Calculated properties

CdI2Cl (C2) by DFT (PBEsol) (remark: doubtful) → hole mass (harmonic mean over directions) 0.821 m_e
IrHfLiGe (F-43m) by DFT-LDA → hole mass (harmonic mean over directions) 0.615 m_e, shear modulus (Hill average) 78.66 GPa, Young's modulus (Hill average) 205.7 GPa, elastic constant C11 238.6 GPa, elastic constant C12 147.6 GPa
Zn3CaSeTeS2 (Pmm2) by HLE16 (remark: doubtful) → hole mass (harmonic mean over directions) 0.594 m_e
PtHfTiSe6 (P312) by r2SCAN+rVV10 → hole mass (harmonic mean over directions) 0.345 m_e
VNaOBr3Cl (P1) by r2SCAN+rVV10 (remark: doubtful) → hole mass (harmonic mean over directions) 1.354 m_e
AuKCsSb (P21/m) by HLE16 → hole mass (harmonic mean over directions) 1.794 m_e
YInSSe (R3m) by DFT (PBEsol) → hole mass (harmonic mean over directions) 0.266 m_e, shear modulus (Hill average) 19.33 GPa, Young's modulus (Hill average) 49.64 GPa, elastic constant C11 68.85 GPa, elastic constant C12 22.27 GPa
MgLi2SnSe4 (I-4) by PBEsol+D3(BJ) → hole mass (harmonic mean over directions) 0.504 m_e